First-principles data

Q: What does ωB97M-V//ωB97X-D3(BJ) give for gaseous MoOCl(NH2)⁻ (doublet, anion of: amidochlorooxomolybdenum)?
A: The E$_{el}$(quartet) − E$_{el}$(doublet) is 0.30 eV.

Q: What does r²SCAN-D4//ωB97X-D3(BJ) give for gaseous CoH(chd)⁺ (doublet, rearranged, cation of: (1,3-cyclohexadiene)hydridocobalt)?
A: The E$_{el}$(quartet) − E$_{el}$(doublet) is 0.37 eV.

Q: What does B2GP-PLYP-D3(BJ)//ωB97X-D3(BJ) give for gaseous RhCl2(NH2)⁻ (doublet, anion of: amidodichlororhodium)?
A: The E$_{el}$(quartet) − E$_{el}$(doublet) is 0.54 eV.

Task: estimate the PBE0-D3(BJ)//ωB97X-D3(BJ) result for gaseous TiF2(NH3)⁻ (doublet, anion of: amminedifluorotitanium).
Answer: E$_{el}$(quartet) − E$_{el}$(doublet) 0.13 eV